Simulation summary

formula & system & functional & remark & shift of the vacuum level by the adsorbate (relative to the adsorbate-free surface) [eV] \\
\hline
hydroxylated α-Al2O3(0001) surface with 15.3 bridging OH groups per nm² & adsorbed product of the step O-H* + SiMe2(NMe2)2 → O-SiMe2(NMe2)* + HNMe2, coverage 0.73 per nm² & r²SCAN on r²SCAN+rVV10 geometries & the product may have lower forms & 0.03 \\
a-SiO2 functionalized with OH at 4.1 groups/nm² & adsorbed product of the step O-H* + (O)2BCl* → (O)3B* + HCl (earlier: BCl3 binds at O-H and loses Cl as HCl, then the grafted group loses Cl as HCl to another O-H), coverage 0.69 per nm² & r²SCAN on r²SCAN+rVV10 geometries & one small patch, and a learned potential made the glass; the surface is metastable, as it has a lower form; the product may have lower forms & -0.05 \\
hydroxylated monoclinic HfO2(-111), with 2.3 terminal OH and 2.3 bridging OH per nm² & adsorbed product of the step O-H* + Hf(NEt2)4 → O-Hf(NEt2)3* + HNEt2, coverage 0.76 per nm² & r²SCAN on r²SCAN+rVV10 geometries & the product may have lower forms & -0.68 \\
Si(100)-(2×1), with one H on each dimer atom & reacted EtCOOH (inserted into a surface Si-Si bond), coverage 0.85 per nm² & r²SCAN on r²SCAN+rVV10 geometries & other products may be lower & -0.47 \\